DFT results

NbMoB (space group Cmcm), (0 4 1) surface plane by r2SCAN meta-GGA → vacuum work function 4.85 eV
Ti2GaN (space group P63/mmc) by r2SCAN meta-GGA → lowest principal value of ρe-ph at 300 K from r2SCAN with any correction for spin-orbit interaction 21.01 μΩ·cm
Ca2Mn3O8 (space group C2/m), temperature: 300 by Boltzmann equation in PET-OMat, on a structure that the potential relaxed and DFT didn't → mean lattice thermal conductivity κL at 300 K (BTE, machine learning potential) 13.30 W m⁻¹ K⁻¹, κL along the highest-κL direction (BTE, MLIP, 300 K) 16.00 W m⁻¹ K⁻¹, lattice thermal conductivity along the least conductive direction at 300 K (BTE, machine-learned potential) 8.91 W m⁻¹ K⁻¹, lattice thermal conductivity anisotropy ratio κ_max/κ_min at 300 K (BTE, machine-learned potential) 1.80, Tr(κL)/3 of the isotope-pure crystal at 300 K from the phonon Boltzmann equation with an ML interatomic potential 13.40 W m⁻¹ K⁻¹, avg. phonon linewidth/frequency (300 K, BTE, ML potential) 0.92 %
Cu2Nb4O11 (space group Cc) by r2SCAN meta-GGA → net magnetic moment μ 0.00 Bohr magnetons per atom
InSiSe3 (space group P-31m) by AMSET without the carriers' screening of phonons (r2SCAN's bands fitted to HSE06's, with spin-orbit coupling) → Fröhlich scattering fraction for electrons in the impurity-free crystal at 600 K 97 %, AMSET peak σS² along the most favourable axis divided by σS² along the least favourable axis at equal n-type doping and 600 K 1.2, (S²σ)_max along the best-performing axis (n-type, T = 600 K, AMSET) 4.9 μW/(cm K²), electrical conductivity σ calculated with AMSET for 10¹⁹ cm⁻³ electron doping at 600 K 148 S/cm, AMSET carrier mobility at an n-type doping level of 10¹⁹ cm⁻³ and T = 600 K 93 cm2/V·s
manganese(II) orthovanadate (Mn3V2O8) (space group Cmce) by r2SCAN meta-GGA → modulus of rigidity 50 GPa, modulus of elasticity in tension 131 GPa
V6Ni16Si7 G-phase by r2SCAN meta-GGA → bulk elastic modulus 202 GPa
CaFe2O4-type monocalcium gallate by HSE06 hybrid DFT → calculated smallest direct gap 5.18 eV
Sr2CaSi2N2 (space group P21/m) by r2SCAN meta-GGA → electron-phonon resistivity at 300 K 32.4 μΩ·cm
Ba2GeP2 (space group P21/c) by r2SCAN meta-GGA → ρ_calc 4.53 g/cm³, energy relative to competing phases -26 meV per atom, energy of cohesion 4.00 eV per atom
orthorhombic MgSiN2 (space group Pna21) by DD-r2SCANH → calculated energy band gap 6.60 eV; vs experiment: band gap = 5.6 eV (X-ray emission and absorption)
Sc3Si5 (space group P-62m), (11-21) surface plane by r2SCAN meta-GGA → γ_surf 1.11 J/m^2
ErCuO2 (space group R-3m) by r2SCANh (remark: 4f levels left out) → calculated smallest direct gap 3.74 eV, calculated E_gap with SO coupling 3.66 eV
zinc-blende gallium mononitride (space group F-43m) by BSE on r2SCAN → N K-edge linear dichroism 0.00 Mb, BSE depth of the lowest-energy N K-edge XAS peak below the CBM -2.3 eV
BaPdS2 (space group Cmcm), wavelength: 430, thickness: 400, diameter: 20, bias: 0.8, gap: G0W0, bands: semilocal by AMSET (on r2SCAN+U's bands) → μn (photodiode) 13.1 cm2/V·s, μp in the photodiode 2.3 cm2/V·s
MnIr2 (space group Cm) by r2SCAN meta-GGA → ρ_calc 17.36 g/cm³, energy relative to competing phases 46 meV per atom, energy of cohesion 6.09 eV per atom, DOS(EF) 0.64 per eV per atom
Cu7Ge3 (space group C2/m) by anisotropic Eliashberg theory in r2SCAN → anisotropic Eliashberg Tc (r2SCAN) 0.2 K
Sr14Nb6O29 (space group P1) by r2SCAN+rVV10 → bulk elastic modulus 106 GPa
BiCu3Mg2O6 (space group R-3c) by Kwant, on bands from HSE06 with spin-orbit coupling → J_tunnel at 0.3 V reverse bias 0.9 log₁₀ of A/cm²
Pb3Bi2Se6 (space group R-3m) by vdW-DF3-opt2 → cell volume per atom 29.0 Å^3/atom
CaV4O6 (space group P21/m) by r2SCAN+U → ρ_calc 4.90 g/cm³, energy relative to competing phases 17 meV per atom
delta-WN (space group P-6m2), (10-12) surface by r2SCAN meta-GGA → γ_surf 1.31 J/m^2
Ca3Ga3Al (space group C2/m) by r2SCAN meta-GGA → E_f -0.52 eV per atom
LuZnPO (space group R-3m) by phonons at Γ and the response to a field (r2SCAN) → εs (AMSET input) 18.3, effective polar optical phonon energy ħω_po 45 meV
Pb2OSe (space group Pmmn) by r2SCAN meta-GGA → ρ_calc 8.01 g/cm³, energy of cohesion 3.64 eV per atom
La3GaSe6 (space group Cmc21), (0 2 1) surface plane by r2SCAN+rVV10 → γ_surf 0.60 J/m^2
Nb3Al2 (space group P4/mbm), (1 0 0) surface plane by r2SCAN meta-GGA → vacuum work function 3.93 eV
Mg3Ta6O11 (space group P-3m1) by r2SCAN+rVV10 → net magnetic moment μ 0.00 Bohr magnetons per atom
Sc4AsTe3 (space group P63/mmc) by r2SCAN meta-GGA → modulus of rigidity 44 GPa, modulus of elasticity in tension 111 GPa
La4MgMo2O12 (space group C2/m) by r2SCAN meta-GGA → net magnetic moment μ 0.00 Bohr magnetons per atom
NiTeO4 (space group P2/c), temperature: 300, mass of: Te, mass: 183.8 by Boltzmann equation in r2SCAN, with Te's mass set to 183.8 (remark: without scattering by spins) → Tr(κph)/3 at T = 300 K from the phonon Boltzmann equation at the r2SCAN level, with one atomic species assigned a different mass 13.30 W m⁻¹ K⁻¹, lattice thermal conductivity along the most conductive direction at 300 K (BTE, r2SCAN, atomic mass of one element changed) 17.15 W m⁻¹ K⁻¹, κ_lat along the lowest-conductivity axis (T = 300 K, BTE, r²SCAN, mass of one atomic species changed) 11.25 W m⁻¹ K⁻¹, κ_lat anisotropy ratio (max/min) at 300 K from the r2SCAN phonon BTE with mass substitution on a single element 1.52, mean phonon thermal conductivity of the isotopically pure crystal at 300 K from the Boltzmann transport equation in r2SCAN, with the mass of one element altered 13.66 W m⁻¹ K⁻¹, lattice thermal conductivity along the a axis at 300 K from the Boltzmann transport equation in r2SCAN with the atomic mass of one element changed 12.11 W m⁻¹ K⁻¹
Hf2GaC (space group P63/mmc) by r2SCAN meta-GGA → modulus of rigidity 110 GPa, modulus of elasticity in tension 266 GPa